Relaxed structures from a DFT study of a Ga vacancy near the interface of pseudomorphic Al0.5Ga0.5N on GaN(0001)

They can include metastable forms and reference structures, such as a clean host or a free molecule. Learned potentials proposed many of the starting structures, and made any amorphous part.

A periodic cell (Al80Ga239N320, net moment 3 μB), relaxed in HSE06:
639
Lattice="12.7344 11.0283 0 -12.7344 11.0283 0 0 0 25.6158" pbc="T T T"
N 1.391 4.708 0.608
N -9.554 12.635 0.608
N -0.007 1.835 0.723
N -4.781 4.594 0.68
N -1.6 4.594 0.726
N 4.977 4.712 0.654
N -6.368 7.348 0.681
N -3.18 7.352 0.726
N -0.004 7.361 0.682
N 3.184 7.365 0.724
N 6.367 7.363 0.683
N -11.149 10.103 0.726
N -7.954 10.102 0.682
N -4.771 10.107 0.725
N -1.595 10.111 0.681
N 1.592 10.116 0.725
N 4.773 10.113 0.681
N 7.961 10.114 0.725
N 11.137 10.105 0.681
N -6.357 12.861 0.724
N -3.183 12.865 0.681
N 0.002 12.87 0.726
N 3.181 12.868 0.681
N 6.368 12.87 0.726
N 9.545 12.865 0.68
N -4.768 15.619 0.683
N -1.587 15.625 0.725
N 1.59 15.624 0.681
N 4.776 15.626 0.725
N -3.185 18.38 0.726
N -0.005 18.376 0.681
N 3.185 18.384 0.726
Ga -3.197 3.672 1.337
Ga -4.779 6.429 1.335
Ga -1.585 6.435 1.349
Ga -9.547 9.195 1.349
Ga -6.367 9.181 1.338
Ga -3.176 9.191 1.349
Ga -0.007 9.196 1.338
Ga 6.364 9.198 1.338
Ga 9.552 9.191 1.349
Ga -1.595 11.946 1.336
Ga 4.769 11.949 1.336
Ga 11.127 11.939 1.337
Ga 1.596 11.955 1.349
Ga 7.961 11.952 1.349
Ga -3.18 14.7 1.338
Ga 0.007 14.709 1.349
Ga 3.178 14.704 1.335
Ga 6.369 14.709 1.349
Ga -4.784 17.458 1.337
Ga -1.589 17.463 1.349
Ga 1.586 17.46 1.335
Ga 4.779 17.465 1.348
Ga -0.012 20.209 1.337
Ga -0.022 3.652 1.379
Ga 1.596 6.468 1.366
Ga 4.769 6.48 1.379
Ga 3.187 9.207 1.351
Ga -11.175 11.94 1.379
Ga -7.927 11.934 1.366
Ga -4.76 11.943 1.351
Ga -6.331 14.676 1.379
N -3.188 3.676 3.297
N -0.006 3.674 3.314
N -4.777 6.432 3.296
N -1.59 6.435 3.304
N 1.589 6.442 3.306
N 4.778 6.445 3.314
N -9.55 9.192 3.304
N -6.368 9.187 3.297
N -3.181 9.191 3.304
N -0.003 9.192 3.298
N 3.185 9.194 3.306
N 6.366 9.193 3.298
N 9.551 9.192 3.304
N -11.148 11.944 3.314
N -7.953 11.941 3.306
N -4.772 11.947 3.306
N -1.593 11.947 3.296
N 4.773 11.948 3.296
N 11.139 11.946 3.297
N 1.593 11.95 3.304
N 7.96 11.95 3.304
N -6.356 14.702 3.314
N -3.183 14.704 3.298
N 0.002 14.706 3.304
N 3.181 14.704 3.296
N 6.368 14.706 3.304
N -4.778 17.461 3.297
N -1.591 17.462 3.304
N 1.589 17.461 3.296
N 4.777 17.463 3.304
N -0.004 20.216 3.297
N 3.185 3.677 3.384
Ga -0.002 1.837 3.945
Ga -4.776 4.596 3.937
Ga -1.594 4.596 3.938
Ga 1.615 4.584 3.911
Ga 4.755 4.584 3.909
Ga -6.366 7.352 3.937
Ga -3.185 7.351 3.933
Ga -0.002 7.354 3.941
Ga 3.182 7.354 3.946
Ga 6.37 7.355 3.942
Ga -11.144 10.107 3.938
Ga -7.959 10.108 3.941
Ga -4.776 10.108 3.935
Ga -1.592 10.111 3.937
Ga 1.59 10.111 3.935
Ga 4.776 10.112 3.938
Ga 7.958 10.111 3.934
Ga 11.142 10.11 3.937
Ga -9.549 12.892 3.911
Ga -6.367 12.865 3.946
Ga -3.182 12.867 3.938
Ga -0.001 12.867 3.933
Ga 3.184 12.868 3.936
Ga 6.365 12.867 3.933
Ga 9.551 12.868 3.938
Ga -4.772 15.626 3.942
Ga -1.592 15.623 3.934
Ga 1.593 15.625 3.936
Ga 4.773 15.624 3.933
Ga -3.185 18.38 3.933
Ga 0 18.38 3.937
Ga 3.182 18.381 3.932
N -0.003 1.837 5.899
N -4.777 4.595 5.894
N -1.596 4.596 5.895
N 1.581 4.602 5.895
N 4.785 4.602 5.894
N -6.367 7.351 5.894
N -3.185 7.353 5.892
N -0.003 7.356 5.897
N 3.183 7.355 5.9
N 6.369 7.356 5.897
N -11.145 10.106 5.895
N -7.958 10.106 5.897
N -4.776 10.109 5.893
N -1.593 10.111 5.895
N 1.591 10.111 5.893
N 4.775 10.111 5.895
N 7.958 10.111 5.893
N 11.142 10.11 5.895
N -9.551 12.855 5.895
N -6.366 12.865 5.9
N -3.183 12.867 5.895
N -0.001 12.867 5.892
N 3.183 12.867 5.894
N 6.366 12.867 5.892
N 9.55 12.867 5.895
N -4.772 15.625 5.897
N -1.592 15.623 5.893
N 1.592 15.624 5.894
N 4.774 15.624 5.892
N -3.184 18.381 5.893
N -0.001 18.38 5.894
N 3.182 18.38 5.892
Ga -3.185 3.677 6.528
Ga 0.001 3.68 6.526
Ga 3.184 3.677 6.499
Ga -4.776 6.433 6.527
Ga -1.593 6.434 6.528
Ga 1.589 6.431 6.527
Ga 4.776 6.431 6.527
Ga -9.552 9.19 6.528
Ga -6.367 9.19 6.528
Ga -3.185 9.19 6.527
Ga -0.001 9.192 6.528
Ga 3.182 9.191 6.53
Ga 6.367 9.192 6.528
Ga 9.549 9.19 6.527
Ga -11.14 11.947 6.526
Ga -7.963 11.947 6.527
Ga -4.776 11.947 6.53
Ga -1.592 11.948 6.528
Ga 1.591 11.948 6.527
Ga 4.775 11.949 6.527
Ga 7.958 11.948 6.527
Ga 11.142 11.948 6.529
Ga -6.37 14.708 6.527
Ga -3.183 14.705 6.529
Ga -0.001 14.705 6.527
Ga 3.183 14.705 6.527
Ga 6.365 14.705 6.527
Ga -4.775 17.462 6.529
Ga -1.593 17.461 6.527
Ga 1.591 17.462 6.527
Ga 4.774 17.461 6.526
Ga -0.001 20.218 6.528
N -3.185 3.676 8.486
N -0.003 3.676 8.488
N 3.183 3.676 8.473
N -4.776 6.433 8.485
N -1.594 6.434 8.488
N 1.59 6.436 8.486
N 4.775 6.435 8.489
N -9.552 9.189 8.488
N -6.367 9.19 8.486
N -3.185 9.19 8.487
N -0.001 9.192 8.486
N 3.182 9.192 8.489
N 6.366 9.192 8.486
N 9.549 9.19 8.487
N -11.145 11.946 8.488
N -7.958 11.946 8.486
N -4.775 11.946 8.489
N -1.592 11.948 8.485
N 1.59 11.948 8.487
N 4.774 11.948 8.485
N 7.957 11.948 8.487
N 11.14 11.947 8.486
N -6.366 14.704 8.489
N -3.183 14.705 8.486
N -0.001 14.705 8.487
N 3.183 14.705 8.484
N 6.365 14.705 8.487
N -4.776 17.462 8.486
N -1.593 17.461 8.487
N 1.591 17.462 8.484
N 4.774 17.461 8.486
N -0.002 20.218 8.485
Ga -0.002 1.838 9.119
Ga -4.776 4.596 9.117
Ga -1.593 4.594 9.12
Ga 1.595 4.594 9.111
Ga 4.771 4.593 9.113
Ga -6.367 7.353 9.117
Ga -3.186 7.352 9.12
Ga 0 7.353 9.117
Ga 3.181 7.352 9.119
Ga 6.367 7.353 9.118
Ga -11.145 10.109 9.12
Ga -7.959 10.11 9.117
Ga -4.777 10.108 9.121
Ga -1.592 10.11 9.118
Ga 1.589 10.11 9.121
Ga 4.775 10.111 9.118
Ga 7.957 10.109 9.12
Ga 11.142 10.11 9.118
Ga -9.551 12.87 9.111
Ga -6.369 12.866 9.119
Ga -3.183 12.867 9.118
Ga -0.002 12.866 9.12
Ga 3.184 12.868 9.117
Ga 6.365 12.866 9.12
Ga 9.55 12.867 9.118
Ga -4.776 15.624 9.118
Ga -1.594 15.623 9.12
Ga 1.592 15.624 9.117
Ga 4.773 15.623 9.12
Ga -3.186 18.38 9.12
Ga 0 18.381 9.117
Ga 3.181 18.38 9.12
N -0.004 1.836 11.08
N -4.775 4.596 11.075
N -1.596 4.594 11.081
N 1.593 4.596 11.072
N 4.771 4.594 11.078
N -6.367 7.353 11.075
N -3.188 7.351 11.081
N 0 7.354 11.075
N 3.18 7.351 11.081
N 6.368 7.354 11.075
N -11.146 10.107 11.081
N -7.958 10.11 11.075
N -4.779 10.108 11.081
N -1.591 10.111 11.075
N 1.588 10.108 11.081
N 4.776 10.111 11.075
N 7.955 10.108 11.081
N 11.143 10.11 11.075
N -9.55 12.868 11.072
N -6.371 12.865 11.081
N -3.182 12.868 11.075
N -0.004 12.865 11.08
N 3.184 12.868 11.075
N 6.363 12.865 11.08
N 9.551 12.868 11.075
N -4.774 15.625 11.075
N -1.595 15.622 11.081
N 1.593 15.625 11.075
N 4.771 15.622 11.08
N -3.187 18.379 11.081
N 0.001 18.381 11.075
N 3.18 18.378 11.08
Ga -3.187 3.675 11.717
Ga 0.001 3.678 11.704
Ga 3.18 3.675 11.714
Ga -4.779 6.432 11.717
Ga -1.591 6.434 11.706
Ga 1.588 6.431 11.715
Ga 4.776 6.434 11.704
Ga -9.55 9.191 11.706
Ga -6.371 9.189 11.717
Ga -3.183 9.191 11.706
Ga -0.004 9.189 11.717
Ga 3.184 9.191 11.706
Ga 6.364 9.189 11.717
Ga 9.551 9.191 11.706
Ga -11.141 11.949 11.704
Ga -7.963 11.946 11.715
Ga -4.775 11.948 11.706
Ga -1.595 11.946 11.717
Ga 1.592 11.949 11.706
Ga 4.772 11.946 11.717
Ga 7.959 11.949 11.706
Ga 11.139 11.946 11.716
Ga -6.368 14.706 11.704
Ga -3.187 14.703 11.717
Ga 0.001 14.706 11.706
Ga 3.18 14.703 11.717
Ga 6.367 14.706 11.706
Ga -4.779 17.46 11.717
Ga -1.591 17.463 11.706
Ga 1.588 17.46 11.717
Ga 4.776 17.462 11.706
Ga -0.004 20.217 11.717
N -3.215 3.659 13.685
N 0.029 3.694 13.66
N 3.152 3.659 13.683
N -4.807 6.416 13.685
N 1.56 6.416 13.684
N -1.563 6.451 13.661
N 4.805 6.451 13.66
N -9.521 9.208 13.661
N -6.398 9.173 13.685
N -3.154 9.208 13.661
N -0.031 9.173 13.685
N 3.213 9.209 13.661
N 6.336 9.173 13.685
N 9.58 9.208 13.661
N -7.99 11.93 13.684
N -1.623 11.93 13.685
N 4.744 11.931 13.685
N 11.111 11.93 13.685
N -11.113 11.965 13.66
N -4.746 11.965 13.661
N 1.621 11.966 13.661
N 7.988 11.965 13.661
N -6.338 14.722 13.66
N -3.215 14.687 13.685
N 0.03 14.722 13.661
N 3.152 14.687 13.685
N 6.396 14.722 13.661
N -4.807 17.444 13.685
N 1.56 17.444 13.685
N -1.562 17.479 13.661
N 4.805 17.479 13.661
N -0.032 20.201 13.685
Ga 0.001 1.84 14.277
Al -4.778 4.595 14.265
Ga -1.591 4.597 14.277
Al 1.59 4.595 14.263
Ga 4.777 4.597 14.276
Al -6.37 7.351 14.265
Ga -3.183 7.354 14.278
Al -0.002 7.352 14.264
Ga 3.185 7.354 14.277
Al 6.365 7.352 14.264
Ga -11.141 10.111 14.277
Al -7.961 10.109 14.264
Ga -4.774 10.111 14.278
Al -1.594 10.109 14.265
Ga 1.593 10.111 14.278
Al 4.773 10.109 14.265
Ga 7.96 10.111 14.278
Al 11.14 10.108 14.264
Al -9.553 12.866 14.263
Ga -6.366 12.868 14.277
Al -3.186 12.866 14.265
Ga 0.001 12.868 14.279
Al 3.181 12.866 14.265
Ga 6.368 12.868 14.278
Al 9.548 12.866 14.264
Al -4.778 15.623 14.264
Ga -1.59 15.625 14.278
Al 1.589 15.623 14.265
Ga 4.777 15.625 14.279
Ga -3.182 18.382 14.278
Al -0.002 18.38 14.265
Ga 3.185 18.382 14.278
N 0.027 1.855 16.236
N -4.809 4.577 16.162
N -1.565 4.612 16.236
N 1.558 4.577 16.161
N 4.803 4.612 16.236
N -6.401 7.333 16.162
N -0.034 7.334 16.161
N 6.334 7.334 16.161
N -3.156 7.369 16.236
N 3.211 7.37 16.236
N -11.115 10.126 16.236
N -7.992 10.09 16.161
N -4.748 10.126 16.236
N -1.625 10.091 16.161
N 1.619 10.127 16.236
N 4.742 10.092 16.161
N 7.987 10.126 16.237
N 11.109 10.09 16.161
N -9.584 12.848 16.161
N -3.216 12.848 16.161
N 3.15 12.848 16.162
N 9.517 12.848 16.161
N -6.339 12.883 16.236
N 0.028 12.883 16.237
N 6.395 12.883 16.237
N -4.808 15.605 16.161
N -1.564 15.64 16.237
N 1.558 15.605 16.162
N 4.803 15.64 16.237
N -3.156 18.397 16.237
N -0.033 18.361 16.162
N 3.211 18.397 16.236
Ga -3.195 3.671 16.803
Al 0.004 3.679 16.798
Ga 3.173 3.671 16.802
Ga -4.786 6.428 16.804
Al -1.588 6.437 16.798
Ga 1.581 6.429 16.802
Al 4.78 6.437 16.798
Al -9.547 9.193 16.798
Ga -6.377 9.185 16.803
Al -3.179 9.193 16.8
Ga -0.01 9.186 16.803
Al 3.188 9.195 16.798
Ga 6.357 9.186 16.803
Al 9.555 9.193 16.8
Al -11.139 11.95 16.798
Ga -7.969 11.942 16.802
Ga -1.602 11.942 16.804
Ga 4.765 11.943 16.805
Ga 11.131 11.942 16.802
Al -4.77 11.95 16.798
Al 1.596 11.951 16.8
Al 7.963 11.951 16.8
Al -6.363 14.708 16.798
Ga -3.193 14.699 16.804
Al 0.004 14.708 16.8
Ga 3.173 14.7 16.805
Al 6.371 14.708 16.8
Ga -4.785 17.457 16.803
Al -1.588 17.465 16.8
Ga 1.582 17.456 16.805
Al 4.779 17.465 16.8
Ga -0.011 20.213 16.803
N 0.032 3.696 18.693
N -1.56 6.454 18.692
N 4.809 6.454 18.693
N -9.518 9.209 18.693
N -3.15 9.21 18.695
N 3.217 9.212 18.693
N 9.583 9.21 18.695
N -11.11 11.966 18.693
N -4.741 11.966 18.693
N 1.625 11.968 18.695
N 7.991 11.967 18.695
N -6.333 14.725 18.693
N 0.033 14.725 18.695
N 6.4 14.725 18.695
N -1.559 17.481 18.695
N 4.808 17.481 18.695
N -3.217 3.658 18.763
N 3.151 3.658 18.763
N -4.808 6.415 18.764
N 1.559 6.416 18.762
N -6.399 9.171 18.763
N -0.033 9.173 18.763
N 6.334 9.173 18.763
N -7.991 11.928 18.762
N -1.624 11.93 18.764
N 4.743 11.93 18.764
N 11.108 11.928 18.762
N -3.216 14.686 18.763
N 3.151 14.687 18.765
N -4.808 17.444 18.762
N 1.559 17.444 18.764
N -0.034 20.2 18.763
Ga 0.005 1.842 19.326
Al -4.783 4.592 19.332
Ga -1.587 4.601 19.329
Al 1.584 4.593 19.328
Ga 4.784 4.601 19.328
Al -6.374 7.349 19.332
Ga -3.177 7.357 19.333
Al -0.008 7.351 19.328
Ga 3.191 7.36 19.327
Al 6.362 7.35 19.33
Ga -11.136 10.111 19.329
Al -7.965 10.104 19.329
Ga -4.768 10.114 19.332
Al -1.598 10.107 19.332
Ga 1.599 10.115 19.332
Al 4.769 10.107 19.331
Ga 7.966 10.115 19.333
Al 11.135 10.105 19.331
Al -9.557 12.862 19.328
Ga -6.358 12.87 19.327
Al -3.189 12.863 19.331
Ga 0.007 12.872 19.333
Al 3.177 12.864 19.332
Ga 6.374 12.872 19.333
Al 9.543 12.863 19.331
Al -4.78 15.621 19.33
Ga -1.584 15.628 19.333
Al 1.585 15.621 19.333
Ga 4.782 15.629 19.334
Ga -3.177 18.385 19.333
Al -0.007 18.377 19.332
Ga 3.191 18.385 19.333
N -4.812 4.575 21.225
N 1.555 4.576 21.223
N -6.403 7.332 21.225
N -0.038 7.334 21.221
N 6.333 7.333 21.222
N -7.995 10.086 21.221
N -1.628 10.09 21.225
N 4.74 10.091 21.225
N 11.106 10.088 21.224
N -9.587 12.845 21.224
N -3.219 12.846 21.225
N 3.148 12.847 21.225
N 9.514 12.846 21.224
N -4.81 15.604 21.222
N 1.556 15.604 21.226
N -0.037 18.36 21.225
N 0.026 1.854 21.285
N -1.565 4.614 21.29
N 4.805 4.613 21.293
N -3.154 7.37 21.295
N 3.213 7.374 21.287
N -11.114 10.124 21.29
N -4.745 10.126 21.294
N 1.621 10.128 21.294
N 7.988 10.127 21.295
N -6.334 12.883 21.287
N 0.03 12.885 21.295
N 6.396 12.885 21.295
N -1.562 15.641 21.295
N 4.805 15.642 21.295
N -3.155 18.398 21.295
N 3.213 18.398 21.295
Ga 3.173 3.671 21.846
Ga 1.58 6.436 21.849
Ga -7.963 11.937 21.849
Ga -3.196 3.671 21.862
Al -0.002 3.676 21.851
Ga -4.786 6.427 21.863
Al -1.587 6.436 21.863
Al 4.779 6.442 21.855
Al -9.547 9.193 21.864
Ga -6.377 9.184 21.862
Al -3.179 9.193 21.864
Ga -0.011 9.186 21.862
Al 3.188 9.196 21.863
Ga 6.356 9.186 21.862
Al 9.554 9.193 21.864
Al -11.145 11.946 21.851
Al -4.769 11.949 21.863
Ga -1.602 11.942 21.863
Ga 4.764 11.943 21.863
Ga 11.129 11.94 21.861
Al 1.596 11.952 21.864
Al 7.962 11.951 21.864
Al -6.358 14.705 21.855
Ga -3.194 14.699 21.863
Al 0.005 14.708 21.864
Ga 3.173 14.7 21.863
Al 6.371 14.708 21.864
Ga -4.787 17.456 21.863
Al -1.588 17.464 21.865
Ga 1.581 17.456 21.863
Al 4.78 17.465 21.865
Ga -0.012 20.212 21.862
N 0.029 3.69 23.743
N 4.806 6.458 23.748
N -11.116 11.966 23.743
N -6.331 14.719 23.748
N -3.218 3.656 23.821
N 3.148 3.656 23.824
N -4.809 6.414 23.822
N 1.56 6.42 23.805
N -1.554 6.452 23.76
N -9.517 9.214 23.76
N -6.401 9.171 23.821
N -3.148 9.21 23.76
N -0.034 9.171 23.821
N 3.218 9.213 23.759
N 6.331 9.171 23.821
N 9.583 9.21 23.76
N -7.987 11.927 23.805
N -1.625 11.928 23.822
N 4.741 11.929 23.822
N 11.106 11.927 23.821
N -4.739 11.967 23.759
N 1.626 11.969 23.76
N 7.992 11.968 23.759
N -3.219 14.685 23.821
N 0.035 14.726 23.76
N 3.149 14.686 23.822
N 6.401 14.726 23.76
N -4.814 17.44 23.823
N 1.557 17.444 23.822
N -1.559 17.482 23.76
N 4.81 17.483 23.76
N -0.036 20.199 23.821
Al 1.585 4.594 24.347
Al -9.555 12.861 24.347
Ga 0.003 1.84 24.384
Al -4.78 4.593 24.397
Ga -1.586 4.596 24.389
Ga 4.774 4.595 24.351
Al -6.371 7.35 24.397
Ga -3.177 7.354 24.389
Al -0.002 7.351 24.397
Ga 3.188 7.358 24.385
Al 6.359 7.35 24.398
Ga -11.14 10.114 24.389
Al -7.962 10.109 24.397
Ga -4.769 10.111 24.388
Al -1.595 10.108 24.397
Ga 1.596 10.115 24.388
Al 4.771 10.109 24.397
Ga 7.963 10.113 24.389
Al 11.136 10.106 24.397
Ga -6.361 12.868 24.385
Al -3.187 12.864 24.397
Ga 0.005 12.871 24.389
Al 3.179 12.866 24.398
Ga 6.371 12.871 24.389
Al 9.545 12.864 24.397
Al -4.782 15.619 24.398
Ga -1.588 15.627 24.389
Al 1.588 15.623 24.398
Ga 4.78 15.628 24.389
Ga -3.181 18.382 24.39
Al -0.005 18.378 24.397
Ga 3.188 18.386 24.389
